Calculated properties

## thermal ALD of Ir on Ir(100) using CpIr(1,3-butadiene) and HCOOH, doses: 10 Pa for 2 s then 100 Pa for 10 s, with 5 s purges
a mean-field microkinetic model on rev-vdW-DF2 (worse than guessing on published processes) results
remark: this model missed its lab check; the model has no sink for the precursor's carbon, so any that stays limits growth; no growth of Ir, with solid C favoured; that may be false, as this functional puts deposition too far uphill
net Ir atom uptake per ALD cycle at 100 °C: 0.00 atoms/nm²
net Ir atom uptake per ALD cycle at 200 °C: 0.00 atoms/nm²